First-principles data

crystal	space group	system	theory	remark	result
the gas-phase dissociation SiHClI⁺ → SiClI⁺ + H	-	-	ωB97M-V//ωB97X-D3(BJ)	not checked against measurements	dissociation energy at 0 K 3.56 eV
fluorine substituting for oxygen in amorphous InGaZnO<sub>4</sub> with a low density of 5.24 g/cm³	-	at an O site originally bonded to Zn at 2.00 Å, In at 2.04 Å, In at 2.05 Å	HSE06	a learned potential made the glass; not checked against measurements; one site in one model	transition level below conduction band (+1/-1) -0.50 eV
the gas-phase dissociation SnCl2(OEt)⁻ → SnCl(OEt) + Cl⁻	-	-	ωB97M-V//ωB97X-D3(BJ)	not checked against measurements	dissociation energy at 0 K 2.04 eV
glassy Ga<sub>2</sub>O<sub>3</sub>	-	O atom (bonded to 3 Ga; 3.38 Å from the defect) at interstitial H (charge +1; as a hydroxyl; nearest metals Ga at 2.3 Å, Ga at 2.4 Å, Ga at 2.5 Å, Ga at 2.7 Å and Ga at 3.1 Å)	HSE06 on r²SCAN geometries	such values missed their lab check; a learned potential made the glass	quadrupole coupling C_Q of ¹⁷O 4.09 MHz
amorphous-state AlOF	-	reaction Al* + 3 F* + 3 Hhfac(g) → Al vacancy + Al(hfac)3(g) + 3 HF(g) at a top Al atom (originally bonded to 4 F and 2 O), in a rebuilt form of the surface, 1.39 nm² cell	HSE06-D3(BJ)//r²SCAN+rVV10	r2SCAN+rVV10 missed its lab check on which materials etch; one site of one small amorphous model	overall reaction energy per atom removed 3.81 eV
B-doped SiGe (F-43m, 6.25% of Ge sites substituted, 1.5×10²¹ cm⁻³)	-	ordered alloy, periodic array of neutral dopants, at the undoped r2SCAN lattice, no spin-orbit coupling	LAK on r²SCAN geometries	the same calculation in HSE06 missed its lab check	calculated change in the band gap on doping (between the host-like band edges) -0.035 eV
ZrO<sub>2</sub> in the tetragonal P42/nmc phase	-	clamped to the polar phase's (111) plane at -2% biaxial strain, in its own lowest orientation	LDA	not checked against measurements	mean optical permittivity 5.60
Ru(0001) (clean surface)	-	reaction [C2F3O2]* + HfCp(NMe2)3 → NMe2* + [C2F3O2]Hf(C5H5)(NMe2)2* (HfCp(NMe2)3 = (cyclopentadienyl)tris(dimethylamido)hafnium) at a full inhibitor layer of CF3COOH (bound by CF3COOH → C2O2F3* + ½ H2; 6.3 per nm²), less one molecule per cell,, 1.57 nm² cell	optB88-vdW//r²SCAN+rVV10	not checked against measurements; from a constrained structure, not a true saddle; the adsorbed precursor is ionized, so this holds only at about one per cell	activation barrier (from the adsorbed state) 4.76 eV
perovskite modification of CaTiO<sub>3</sub>	-	(111) film at 0% biaxial strain, space group Pmn21, pseudocubic axes a ≤ b ≤ c, single domain at 0 K and fixed strain	PBEsol	the same calculation in r2SCAN+rVV10 missed its lab check; functionals disagree on whether it's polar; the cell is polar, so this may be a frozen ferroelectric's response; r2SCAN+rVV10 overestimates undoped CaTiO3's permittivity	permittivity between fields of ±1 MV/cm (normal to the film) 245; polarization induced by 1 MV/cm (normal to the film) 21.56 μC/cm²; energy density stored at 1 MV/cm (normal to the film) 6.98 J/cm³
the reaction 2 RuCl4(g) + 7 [Al(CH3)2Cl]2(g) → Ru2Al3(s) + 11 Al(CH3)Cl2(g) + 17 CH3(g)	-	-	RPBE//rev-vdW-DF2	this method missed its lab check, putting depositions too far uphill	electronic reaction energy 20.90 eV; reaction free energy with each gas at 1 bar (200 °C) 5.33 eV; reaction free energy with each gas at 1 bar (300 °C) 2.51 eV; reaction free energy with each gas at 1 bar (400 °C) -0.28 eV
adsorbate-free Cu(111) surface	-	ordered monolayer of the phosphonic acid C10H6F17O3P (R-PO(OH)2 → RPO3H* + ½ H2, R = 1H,1H,2H,2H-perfluorodecyl), 3.04 molecules per nm², 1 per cell	r²SCAN+rVV10 on rev-vdW-DF2 geometries	not checked against measurements	reaction energy per molecule (from the uncoated surface and the gas, negative if favourable) -2.27 eV; work function of the uncoated surface 4.94 eV
SiO<sub>2</sub>(101) surface (α-cristobalite) bearing 4.9 OH/nm² as single silanols	-	reaction O-GaEt2* + H2O → O-GaEt(OH)* + C2H6 (co-reactant's ligand exchange; following O-H* + GaEt3 → O-GaEt2* + C2H6; the grafted Ga is bonded to one O and one OH of the surface), 1.63 nm² cell	r²SCAN+rVV10	-	Bader charge of the reacting Ga atom at the transition state 1.65 e; Bader charge of the reacting C atom at the transition state -0.45 e
gas-phase reaction La(mmp)3 → La(mmp)2 + mmp	-	mmp: 1-methoxy-2-methyl-2-propoxo	a collision-limit estimate on r²SCAN-D4//PBE0-D3(BJ)	not checked against measurements; the functionals disagree widely	log10 of an upper bound on the high-pressure rate constant in s⁻¹ (200 °C) -33.2; log10 of an upper bound on the high-pressure rate constant in s⁻¹ (300 °C) -23.7; log10 of an upper bound on the high-pressure rate constant in s⁻¹ (400 °C) -17.1
CH<sub>3</sub>NH<sub>2</sub> adsorbed on CoSi<sub>2</sub>(110) exposing both Co and Si atoms	-	-	rev-vdW-DF2	this method missed its lab check on binding energies	harmonic free energy of adsorption at 10 Pa (200 °C) 0.07 eV; harmonic free energy of adsorption at 10 Pa (300 °C) 0.32 eV; harmonic free energy of adsorption at 10 Pa (400 °C) 0.56 eV
Si(100)-(2×1):H with H–Si–Si–H dimers	-	B atom (in BCl2; bonded to 2 Cl, and to Si of the surface) of the adsorbed product of the step Si-H* + BCl3 → Si-BCl2* + HCl, coverage 0.85 per nm²	r²SCAN ΔSCF on r²SCAN+rVV10 geometries	its lab check passed, but had no case like this; the product may have lower forms; less sure, as electrons probably drifted into a level that the hole pulls down	core-level B 1s binding energy (from the vacuum level of the adsorbate-free surface, calibrated to one measured line) 195.83 eV
gas-phase reaction LaCl3 + NH3 → LaCl2(NH2) + HCl	-	-	PBE0-D3(BJ)	not checked against measurements	reaction enthalpy at 298 K 118.7 kJ/mol; reaction entropy at 298 K and 1 bar 4 J/(mol K)
the gas-phase dissociative electron attachment e⁻ + SiH2(NH2) → SiH2⁻ + NH2	-	-	B2GP-PLYP-D3(BJ)//ωB97X-D3(BJ)	not checked against measurements	thermochemical threshold energy at 0 K 2.47 eV
monoclinic HfO2	P21/c	vacancy of Hf, charge -3, spin 1/2, about C1 symmetry, nucleus: Hf with 7 O at 2.03 to 2.28 Å, 2.05 Å from the atom with the most spin	HSE06	this charge is never the stable one; the isotropic part lacks core polarization	isotropic ¹⁷⁷Hf hyperfine coupling a -20.9 MHz; axial ¹⁷⁷Hf hyperfine coupling b (A∥ = a + 2b) 1.35 MHz
Ti-doped Σ7 (321)[-111] symmetric tilt grain boundary of bcc Mo	-	substituting for Mo, 2.69 solute atoms per nm²	LAK + Landauer transport	the same calculation in r2SCAN missed its lab check on pure metals' clean boundaries; the solute hardly binds there; the solute's site lies off the boundary plane; may not be converged	specific resistance added to the clean boundary's 0.108 fΩ m²; specific resistance 0.910 fΩ m²; mean electron reflection probability 51.0 %; Landauer conductance per area 0.5607 ×10¹⁵ S/m²
amorphous In-Zn-O with In:Zn = 2:1	-	O vacancy (charge +1; the missing O was bonded to 3 In; nearest metals In at 2.0 Å, In at 2.1 Å, In at 2.9 Å, In at 3.2 Å and In at 3.7 Å)	LAK on r²SCAN geometries	not checked against measurements; a learned potential made the glass; it may ionize in a larger cell; this form is never the stable one in HSE06	standard deviation of the whole ESR pattern from In, Ga and H hyperfine splittings 418.9 mT; standard deviation of the whole ESR pattern from In, Ga and H hyperfine splittings (without the nucleus that adds most) 44.7 mT; participation ratio of the spin (as a share of a cell of about 170 atoms) 0.053
amorphous oxide with a metal composition of In:Ga:Zn = 2:2:1	-	H atom (neighbours In at 1.86 Å (which has 5 O), In at 2.00 Å (5 O); nearest O at 2.58 and 2.60 Å) at interstitial H (charge -1; as H on metal; nearest metals In at 1.9 Å, In at 2.0 Å, Ga at 2.6 Å, Ga at 3.1 Å and In at 3.1 Å)	LAK on r²SCAN geometries	such values missed their lab check, which had only other elements; a learned potential made the glass; usually not the lowest form at this charge	quadrupole coupling C_Q of ²H 0.066 MHz; field-gradient asymmetry η 0.07
Ca/O co-substituted wurtzite Al<sub>0.75</sub>Sc<sub>0.25</sub>N (4.17% of cation sites Ca, 4.17% of anion sites O)	-	stress-free, one quasi-random Al34Sc12Ca2N46O2 cell	r2SCAN	-	static permittivity perpendicular to c (at fixed strain) 9.19; static permittivity along c (at fixed strain) 12.46
clean RuAl(110) slab	-	Ru atom (in C12H13Ru; bonded to 7 C, and to 2 Al and Ru of the surface) of reacted (benzene)(1,3-cyclohexadiene)ruthenium (split into C12H13Ru (on Al and Ru) and H (on Ru)), coverage 1.00 per nm²	r²SCAN ΔSCF on r²SCAN+rVV10 geometries	not checked against measurements; other products may be lower; less sure for a transition metal in a compound	core-level Ru 3d5/2 binding-energy shift (relative to Ru bonded to 10 C in gaseous Ru(C6H6)(chd), after adding the adsorbate-free surface's work function) -0.76 eV; initial-state part of the Ru 3d5/2 shift (relative to Ru bonded to 10 C in gaseous Ru(C6H6)(chd), after adding the adsorbate-free surface's work function) 1.64 eV; final-state (screening) part of the Ru 3d5/2 shift (relative to Ru bonded to 10 C in gaseous Ru(C6H6)(chd), after adding the adsorbate-free surface's work function) -2.40 eV
amorphous oxide with a metal composition of In:Ga:Zn = 3:2:1	-	O vacancy (charge +1; the missing O was bonded to 1 In, 2 Ga and 1 Zn; nearest metals In at 2.0 Å, Ga at 2.0 Å, Zn at 2.5 Å, Ga at 2.5 Å and Ga at 3.5 Å)	HSE06 on r²SCAN geometries	not checked against measurements; a learned potential made the glass; this form is never the stable one in HSE06	standard deviation of the whole ESR pattern from In, Ga and H hyperfine splittings 184.3 mT; standard deviation of the whole ESR pattern from In, Ga and H hyperfine splittings (without the nucleus that adds most) 26.0 mT; participation ratio of the spin (as a share of a cell of about 170 atoms) 0.044
nickel monosilicide (NiSi)	Pnma	0.2 at.% excess Si	PBEsol + dilute-defect thermodynamics	the same calculation in r2SCAN missed its lab check on diffusion in compounds	effective activation energy at 300 °C of diffusion by the Si vacancy, formation plus migration (along a) 4.35 eV; effective activation energy at 300 °C of diffusion by the divacancy, formation plus migration (along a) 3.60 eV; effective activation energy at 300 °C of diffusion by the Ni interstitial, formation plus migration (along a) 4.56 eV; effective activation energy at 300 °C of diffusion by the Si interstitial, formation plus migration (along a) 3.35 eV
strontium-doped Hf<sub>0.5</sub>Zr<sub>0.5</sub>O<sub>2</sub>, monoclinic P21/c polymorph, 9.38% cation-site substitution, 4.69% of O sites vacant as compensation	-	stress-free, one quasi-random Zr15Hf14Sr3O61 cell	r²SCAN+rVV10	-	effective coordination number of O 3.2; mean bond length of O 2.133 Å
sodium–copper neutral-atom pair in isolation	-	lowest electronic state found, relative to the separate atoms	scalar-relativistic CCSD(T)	not checked against measurements	interaction energy (0.15 Å apart) 10726.1 eV; interaction energy (0.2 Å apart) 6122.2 eV; interaction energy (0.25 Å apart) 3895.3 eV; interaction energy (0.3 Å apart) 2578.6 eV; interaction energy (0.35 Å apart) 1730.7 eV; interaction energy (0.4 Å apart) 1197.6 eV
Si<sub>2</sub>Cl<sub>6</sub> on wurtzite-type ZnO(10-10) bearing 3.0 singly coordinated OH, 3.0 bridging OH and 3.0 molecular H<sub>2</sub>O per nm²	-	coverage 0.75 per nm², intact	HSE06-D3//r²SCAN+rVV10	not checked against measurements; at best metastable, as a reacted form is lower in r2SCAN+rVV10; a bond of the surface opens	adsorption energy (negative if bound) -1.37 eV
Ru substituting for Ir at the Σ5 (310)[001] symmetric tilt grain boundary in IrAl with the CsCl structure	-	one solute atom per 0.85 nm²	PBEsol	not checked against measurements	Rice-Wang change in the work of separation per solute atom (negative if embrittling) (solute at its most stable site on either fracture surface) 0.45 eV
gaseous SnH2(OH)2⁻	-	doublet, anion of: dihydridodihydroxotin	ωB97X-D3(BJ)	-	Hirshfeld charge on the Sn atom 0.10 e; least positive Hirshfeld charge on one lone H on the central Sn -0.18 e; most positive Hirshfeld charge on one lone H on the central Sn -0.16 e; least positive Hirshfeld charge on one hydroxo ligand -0.40 e; most positive Hirshfeld charge on one hydroxo ligand -0.36 e; Hirshfeld spin population on the Sn atom 0.59
tetragonal HfO<sub>2</sub> (P42/nmc) whose cation sites are 3.12% Y and 3.12% Gd and whose O sites are 1.56% vacant for charge compensation	-	stress-free, one quasi-random Hf30YGdO63 cell	r²SCAN+rVV10	-	mean Born effective charge of Y 3.96 e; mean Born effective charge of Hf 5.25 e; mean Born effective charge of Gd 4.04 e; mean Born effective charge of O -2.63 e
N<sub>2</sub>H<sub>4</sub>(ads) → 2 NH<sub>2</sub>(ads) on TiN(100) with N/Ti termination	-	-	r²SCAN+rVV10//rev-vdW-DF2	not checked against measurements	reaction energy (each species adsorbed separately) -1.80 eV